RaMg2TeS2 (Immm, no. 71) by DFT-r2SCAN → density ρ 4.731 g cm⁻³, mean NN distance 2.715 Å, length of lattice vector a 4.292 Å, b-axis lattice constant 5.523 Å, length of lattice vector c 13.81 Å, Te-site bond length averaged over the 2 nearest neighbours 2.821 Å